{"formula": "Σ21 (111) twist grain boundary in diamond-cubic C", "xc": "r2SCAN", "remark": "from thin grains and few k-points, so it can be tenths of an eV off", "E_HO − E_VBM(bulk) [eV]": -0.12, "lowest empty level referenced to the bulk CBM [eV]": 0.18}
{"formula": "(112)[1-10] STGB in rutile TiO2", "xc": "PBEsol", "remark": "from thin grains and few k-points, so it can be tenths of an eV off; may depend on the cell's size", "E_HO − E_VBM(bulk) [eV]": -0.09, "lowest empty level referenced to the bulk CBM [eV]": 0.12}
{"formula": "Σ7 (321)[-111] symmetric tilt grain boundary in diamond-cubic Si", "xc": "PBEsol", "remark": "from thin grains and few k-points, so it can be tenths of an eV off", "E_HO − E_VBM(bulk) [eV]": -0.03, "lowest empty level referenced to the bulk CBM [eV]": 0.26}
{"formula": "(013) twin interface in monoclinic HfO2", "xc": "r2SCAN", "remark": "from thin grains and few k-points, so it can be tenths of an eV off; a lower structure may exist; may depend on the cell's size", "E_HO − E_VBM(bulk) [eV]": 0.27, "lowest empty level referenced to the bulk CBM [eV]": 0.00}
{"formula": "(101) interface between twin-related β-Ga2O3 domains", "xc": "PBEsol", "remark": "from thin grains and few k-points, so it can be tenths of an eV off", "E_HO − E_VBM(bulk) [eV]": 0.04, "lowest empty level referenced to the bulk CBM [eV]": -0.05}
{"formula": "the (-111) twin boundary in monoclinic ZrO2", "xc": "PBEsol", "remark": "from thin grains and few k-points, so it can be tenths of an eV off; the two grains' band edges are offset, which narrows the gap; may depend on the cell's size", "E_HO − E_VBM(bulk) [eV]": -0.01, "lowest empty level referenced to the bulk CBM [eV]": 0.16}
{"formula": "Σ99 (557)[1-10] symmetric tilt grain boundary in diamond-cubic Ge", "xc": "r2SCAN", "remark": "from thin grains and few k-points, so it can be tenths of an eV off; a lower structure may exist; may depend on the cell's size", "E_HO − E_VBM(bulk) [eV]": -0.19, "lowest empty level referenced to the bulk CBM [eV]": -0.02}
{"formula": "Σ3 (55-7)//(-1-13) asymmetric [1-10] tilt boundary of a rock-salt MgO bicrystal", "xc": "r2SCAN", "remark": "from thin grains and few k-points, so it can be tenths of an eV off; the two grains' band edges are offset, which narrows the gap", "E_HO − E_VBM(bulk) [eV]": 0.31, "lowest empty level referenced to the bulk CBM [eV]": -1.48}